Simulation summary

DFT-r2SCAN run on one Ni interstitial in porous carbon-doped oxide (SiCOH) with a methyl-to-Si ratio of 2/3, charge state q = -1, lowest-energy site per supercell, averaged over supercells (remark: the glass is a bond-switching model) finished: QB(Ni) = 0.20 e, total spin magnetic moment = 1 μB
r²SCAN (VASP) run on Al3Sc (Pm-3m), Ni on Al's site at the coherent twin boundary on (111), a mirror twin finished: Bader charge of Ni at the site nearest the fault plane = -1.3 e, minimum Ni–Al separation for the site nearest the fault plane = 2.602 angstrom, distance of the Ni atom from its nominal position when occupying the site nearest the fault plane = 0.02 angstrom, net atomic charge of Ni from Bader analysis, far from the fault = -1.1 e, minimum Ni–Al distance far from the fault plane = 2.763 angstrom, distance of the Ni atom from its ideal site in the bulk-like region far from the fault = 0.01 angstrom